Within r²SCAN+rVV10, C13H12MnN8 in P-1 is found to have a G of 4.1 GPa, an E of 11.0 GPa, a Poisson coefficient of 0.34, a ρ of 1.64 g/cm³, a hydrostatic bulk modulus of 9.2 GPa and a Ranganathan–Ostoja-Starzewski anisotropy index of 3.3.